Simulation summary

Formula	Case	Functional	Remark	Magnetic moment of the Co solute [Bohr magnetons]
Co at the Σ7 (321)[-111] symmetric tilt grain boundary in fcc Ir	substituting for Ir, 1.21 solute atoms per nm²	DFT (PBEsol)	-	1.35
Co-decorated Σ27 (115)[1-10] STGB in face-centered cubic Cu	Cu-site substitution, solute areal density 1.0 nm⁻²	DFT-LDA	may depend on the cell's size; the solute's site lies off the boundary plane	1.20